Formula; Space group; Case; Method; Remark; Fermi-contact hyperfine coupling a for silicon-29 [MHz]; A_dip(²⁹Si) (A∥ = A_iso + 2A_dip) [MHz]
diamond cubic Si; Fd-3m; Tl on Si's site, charge 0, spin 1/2, about C3v symmetry, nucleus: Si with 3 Si at 2.33 Å and 1 Tl at 2.64 Å, with the most spin; PBEsol on HSE06 geometries; "probably depends on the cell's size; the isotropic part lacks core polarization"; -22.7; -15.5